Computed values

r2SCAN+U gives MnF4 (Pna21) (temperature: 300) a relative weight of four-phonon processes in the scattering of heat-conducting phonons at 300 K (r2SCAN+U Boltzmann transport) of 33 % and a r2SCAN+U BTE phonon MFP at 50% thermal conductivity accumulation at 300 K of 8.5 nm.